First-principles data

Within PBE0-D3(BJ)//ωB97X-D3(BJ), the reactant-side complex (MoOCl4 + HOSiH2OSiH2OH → MoO(OSiH2OSiH2OH)Cl3 + HCl, gas phase) (singlet; path: proton relay through the neighboring OH; second reactant: a molecular model of a pair of neighbouring silanols; surface modeled: silica) (remark: not checked against measurements) is found to have an enthalpy at 298 K relative to the separated reactants of -64.4 kJ/mol.

Within DFT (r2SCAN), a Ga atom (bonded to 4 O; 3.74 Å from the defect) at an O vacancy holding two H (charge 0; as two H on metals; the missing O was bonded to 2 Ga and 1 Zn; nearest metals Ga at 1.9 Å, Zn at 2.1 Å, Ga at 2.2 Å, In at 3.4 Å and Ga at 3.7 Å) in InGaZnO4 in a low-density amorphous state at 5.24 g/cm³ (remark: such values missed their lab check; a learned potential made the glass; the sign means little, as η is near 1) is found to have a quadrupole coupling C_Q of ⁷¹Ga of 15.4 MHz and a field-gradient asymmetry η of 0.93.